MgTi2O4 [Fd-3m] (at 10 GPa) was studied in r2SCAN, where its volume equals 10.3 Å³/atom. Hf2O8TiZr [C222, No. 21] (ε_biax = +1.5% in the (001) plane, all other strains zero) was studied in PBEsol (remark: without LO-TO splitting), where its highest zone-center phonon frequency equals 790 cm-1.